DFT results

## bixbyite In2O3 in Ia-3, Ga on In's site next to Ti on In's site, charge +1, on the In site with 6 O at 2.13 to 2.23 Å
r2SCAN meta-GGA results
Bader charge of O (one atom 3.6 Å from the defect's centre): -1.27 e
Bader charge of In (one atom 3.8 Å from the defect's centre): 1.93 e
Bader charge of O (one atom 3.8 Å from the defect's centre): -1.28 e
Bader charge of O (one atom 3.9 Å from the defect's centre): -1.29 e
Bader charge of O (one atom 4.0 Å from the defect's centre): -1.29 e
Bader charge of In (one atom 4.6 Å from the defect's centre): 1.94 e

## the reaction CH3CH2OH* → CH3CH2O* + H* on Rh(111) precovered with 3.0 CH2CHCH2 per nm², 1.01 nm² cell
r2SCAN+rVV10//rev-vdW-DF2 results
remark: the same calculation in rev-vdW-DF2 missed its lab check on clean surfaces' barriers; the slab's lower magnetic state isn't used
activation barrier from the adsorbed reactant: 0.63 eV
reverse activation barrier from the separately adsorbed products: 1.00 eV

## SiO2(101) (α-cristobalite, single SiOH: 4.9 nm⁻²), Ta atom (in C8H24N4O3Ta; bonded to 4 N and O, and to O of the surface) of the adsorbed product of the step O-Ta(NMe2)4* + O3 → O-Ta(NMe2)3(NMeCH2-OOOH)* (earlier: Ta(NMe2)5 binds at O-H and loses NMe2 as HNMe2), coverage = 0.61/nm2
HSE06 ΔSCF on r2SCAN+rVV10 geometries results
remark: its lab check passed, but had no case like this; its calibration, in a metal, may not carry over; the product may have lower forms; less sure for a transition metal in a compound
core-level Ta 4f7/2 binding energy (from the vacuum level of the adsorbate-free surface, calibrated to one measured line): 30.60 eV

## wurtzite GaN in P63mc, Fe on Ga's site next to interstitial F, net spin 4 μB at charge 0 and 5 μB at charge -1
HSE06 hybrid DFT results
remark: the same atoms are lower as another defect; such values missed their lab check
relaxation energy (charge 0, from the geometry of charge -1): 0.58 eV
Huang Rhys factor (charge 0, from the geometry of charge -1): 10
effective phonon energy (charge 0, along the 0/-1 configuration coordinate): 52 meV
relaxation energy (charge -1, from the geometry of charge 0): 0.69 eV
Huang Rhys factor (charge -1, from the geometry of charge 0): 12
effective phonon energy (charge -1, along the 0/-1 configuration coordinate): 52 meV

## atomic F adsorbed on Ru/Si-terminated CsCl-type RuSi(110) precovered with 14.4 F per nm², slab cell with a surface area of 0.97 nm²
RPBE//rev-vdW-DF2 results
remark: the same calculation in rev-vdW-DF2 missed its lab check on clean surfaces; the surface itself rearranges; the layer rearranges into a lower form than its reference; an adsorbed state may be short-lived; the layer has a lower arrangement that the search missed; the search may have missed a lower arrangement of the layer; may include a further rebuilding of the surface; the layer is metastable
adsorption energy (negative if bound): -3.67 eV

## SiMe2(NMe2)2 adsorbed on hydroxylated β-Ga2O3(010), with 5.8 terminal OH and 5.8 bridging OH per nm², coverage 0.73 per nm², intact
rev-vdW-DF2//r2SCAN+rVV10 results
remark: not checked against measurements
adsorption energy (negative if bound): -0.91 eV

## tetragonal InAlP2 in P-4m2, Mn substitutional on Al (MnAl)
r2SCAN with HSE06 band edges results
remark: not converged with the cell's size; less sure for a partly filled d or f shell; this method missed its lab check
transition level above valence band (+1/0): 0.17 eV
transition level below conduction band (+1/0): 2.10 eV

## 4H-SiC in P63mc, Ti on Si's site next to interstitial F, 4H polytype, charge 0, spin 1/2, on the quasi-cubic site of Si, about Cs symmetry, nucleus: Si with 4 C at 1.83 to 1.91 Å, 3.23 Å from the atom with the most spin, mean of 2 alike
r2SCAN on HSE06 geometries results
remark: this charge is never the stable one; the isotropic part lacks core polarization
isotropic ²⁹Si hyperfine coupling a: -24.0 MHz
axial ²⁹Si hyperfine coupling b (A∥ = a + 2b): -1.06 MHz

## ZnO, Rh substitutional on Zn (RhZn), charge +2, spin 1/2, about Cs symmetry, nucleus: Rh with 5 O at 1.89 to 2.05 Å, part of the defect and with the most spin
r2SCAN on HSE06 geometries results
net spin on the atom (in its Voronoi cell): 0.596 electrons

## amorphous InGaZnO4 with a surface OH density of 6.9 nm⁻², band of the O-H stretch of hydrogen-bonded OH bonded to two Zn (one mode per cell) at the reacting site before the step O-H* + O-WF5* → (O)2WF4* + HF (earlier: WF6 binds at O-H and loses F as HF), 1.2 nm² per periodic cell
GGA-PBEsol results
remark: such values missed their lab check in r2SCAN+rVV10; one small patch, and a learned potential made the glass
harmonic wavenumber: 3525 cm-1

## amorphous mixed oxide of indium, gallium and zinc in the atomic proportions 3:1:2, Zn atom (bonded to 4 O; 3.00 Å from the defect) at an O vacancy with one H 4.0 Å away (charge -1; as H on metal; the missing O was bonded to 2 In and 2 Zn; the metals nearest to the vacant site are In at 1.3 Å, In at 1.7 Å, In at 2.8 Å, Zn at 3.8 Å and Ga at 3.8 Å)
r2SCAN meta-GGA results
remark: not checked against measurements; a learned potential made the glass; metals trap two of the electrons, and in HSE06 such forms are almost never as stable as charge +1; without the cell's charged background, about 0.2 eV higher per unit of positive charge; with the core hole its sign may differ
initial-state Zn 1s binding-energy shift (relative to its element's mean in the defect-free film): -0.56 eV
initial-state Zn 1s binding-energy shift (relative to the same atom without the defect): 0.07 eV

## alpha-Al2O3, Te substitutional on O (TeO), net spin moment: 1 μB for charge +1, 0 μB for charge 0
DD-r2SCAN results
remark: such values missed their lab check
relaxation energy (charge +1, from the geometry of charge 0): 1.36 eV
Huang Rhys factor (charge +1, from the geometry of charge 0): 30
effective phonon energy (charge +1, along the +1/0 configuration coordinate): 36 meV
relaxation energy (charge 0, from the geometry of charge +1): 1.49 eV
Huang Rhys factor (charge 0, from the geometry of charge +1): 34
effective phonon energy (charge 0, along the +1/0 configuration coordinate): 35 meV